{"formula": "trigonal BaSi2", "sg": "P-3m1", "case": "-1.5% biaxial strain in the (10-10) plane", "xc": "r²SCAN", "lowest optical phonon frequency at Γ (imaginary shown as negative) [1/cm]": 142.2}
{"formula": "CoIr3Sb4S4", "sg": "R3, No. 146", "xc": "BLYP+U", "hole eff. mass (directional harmonic avg.) [mₑ]": 0.497}
{"formula": "monoclinic HfO2", "sg": "P21/c", "case": "+1% uniaxial strain along [001]", "xc": "PBEsol", "lowest optical phonon frequency at Γ (imaginary shown as negative) [1/cm]": 110.2, "average lattice thermal conductivity at 300 K [W/m·K]": 12.14, "mean κ_lat of the monoisotopic crystal at T = 300 K [W/m·K]": 12.18, "expt.": "unstrained HfO2 (monoclinic, P21/c): thermal conductivity 1.14 W/(m K)"}
{"formula": "Y3LiCu2", "sg": "P4/mmm, No. 123", "xc": "r2SCAN+D3(BJ)+SOC", "E_form [eV/atom]": -0.12}
{"formula": "LuZr2NbO8", "sg": "I-4", "xc": "PBEsol", "theoretical energy gap [eV]": 3.30}
{"formula": "RbInF2Cl2", "sg": "P4/mmm, No. 123", "xc": "PBEsol", "lowest optical phonon frequency at Γ (imaginary shown as negative) [1/cm]": 48.88, "average high-frequency dielectric constant": 2.651, "optical absorption threshold at 10 per micron [eV]": 4.740, "optical reflectivity at a wavelength of 589 nm [%]": 7.062, "n(589 nm)": 1.724, "imaginary refractive index (589 nm)": 0.000}
{"formula": "TiSiC2", "sg": "R3m, No. 160", "xc": "SevenNet-l3i5 (machine-learned potential)", "K0 [GPa]": 156}
{"formula": "NiCuIn4", "sg": "P4/mmm, No. 123", "case": "at 1.5 GPa", "xc": "HSE06", "N(E) within ~0.2 eV of EF [states/eV per atom]": 0.290}
{"formula": "Sc4Ga3Si5", "sg": "Cm", "xc": "PET-OMAD-S (machine-learned potential)", "E_form [eV/atom]": -0.53}
{"formula": "TiNi2Ge", "sg": "P6_3/mmc, No. 194", "case": "cell parameters taken from ZrNi2Ge", "xc": "GAM", "theoretical energy gap [eV]": 0.00}
{"formula": "Ga4NPAs2", "sg": "Amm2, No. 38", "xc": "vdW-DF", "N(E) within ~0.2 eV of EF [states/eV per atom]": 0.088}
{"formula": "wurtzite ZnS", "sg": "P6_3mc, No. 186", "case": "under +4.5% shear between [0001] and [11-20]", "xc": "r²SCAN", "strain energy per atom [meV/atom]": 3.652, "shear component of the stress tensor [GPa]": 1.349}
{"formula": "Cu2ScAlO4", "sg": "R-3m", "case": "1 + 1 superlattice", "xc": "PBEsol", "average high-frequency dielectric constant": 5.904, "average lattice thermal conductivity at 300 K [W/m·K]": 11.81, "κL perpendicular to c at 300 K [W/m·K]": 11.53, "phonon thermal conductivity along the c-axis at 300 K [W/m·K]": 12.39, "mean κ_lat of the monoisotopic crystal at T = 300 K [W/m·K]": 11.95, "long-wavelength refractive index n∞ averaged over polarisation directions": 2.430}
{"formula": "Zn4Hg2Se4TeS", "sg": "Cm, No. 8", "xc": "PET-MAD-S 1.6 (machine-learned potential)", "average volume per atom [Å^3/atom]": 25.3}
{"formula": "Ba2SeH2", "sg": "I4/mmm, No. 139", "xc": "PBEsol", "CBM effective mass [mₑ]": 0.45}
{"formula": "monoclinic AlNbO4", "case": "+2% (001) biaxial strain", "xc": "PET-MAD-S 1.6+D3(BJ) (machine-learned potential)", "strain energy per atom [meV/atom]": 10.89, "average of the two in-plane principal stresses (tension taken as positive) [GPa]": 7.198}